{"formula": "α-cristobalite SiO₂(101) surface with 4.9 single silanol groups per nm²", "case": "band of the O-H stretch of weakly hydrogen-bonded OH bonded to Si (the lower in wavenumber of 2 such; 2 modes per cell) at the reacting site before the step O-H* + SiMe3(NC4H8) → O-SiMe2(NC4H8)* + CH4, computational cell 1.6 nm² in area", "xc": "r2SCAN+rVV10", "mean bond distance of the stretching bonds [angstrom]": 0.968, "longitudinal interatomic force constant (Cartesian IFC) of the bond [eV/Å²]": 47.1, "H···O hydrogen bond distance [angstrom]": 2.30}
{"formula": "bare ruthenium (0001) substrate", "case": "band of the symmetric C-H stretch of CH3 bonded to N (mixed with the symmetric C-H stretch of CH2 bonded to N and Ru; one mode per cell) at the reacting site after the step NMe2* → MeN=CH2* + H* (earlier: NMe2 is adsorbed alone), computational cell 1.0 nm² in area", "xc": "DFT (PBEsol)", "remark": "the product may have lower forms", "mean bond distance of the stretching bonds [angstrom]": 1.111}